Calculations on H_i near the a-Al2O3/a-InGaZnO4 interface (1.7 Å inside a-InGaZnO4 from interface 2, coordinated by 1 O (q = +1) or 1 In (q = -1)) with TASK (remark: one site in one model; shallow levels aren't counted) yield a stable charge across the gap of amorphous InGaZnO4 of 1 e.
With HSE06, we obtain for an O vacancy with added 2 H near the interface of amorphous SiO2 on amorphous InGaZnO4 (6.4 Å into the amorphous InGaZnO4 from interface 1) (remark: one site in one model; shallow levels aren't counted; the passivant doesn't stay bonded at the defect; includes a wider rearrangement of the stack; its depth differs with its charge) a stable charge across the gap of amorphous InGaZnO4 of 4 e.
Calculations on an O vacancy near the interface of amorphous HfO2 on amorphous InGaZnO4 (0.9 Å into the amorphous InGaZnO4 from interface 2, at a site bonded to 2 Ga + 1 Hf) with r²SCAN (remark: one site in one model; shallow levels aren't counted; a nearby site is lower; a lower state of another sort isn't counted; a lower structure may be missing) yield a stable charge across the gap of amorphous InGaZnO4 of 2 e.